First-principles data

When a (100)-oriented surface of Ni₄ZrCa (space group #216) (different cut, spin-unpolarized) is calculated with r2SCAN, the surface energy per unit area is 1.66 J m-2.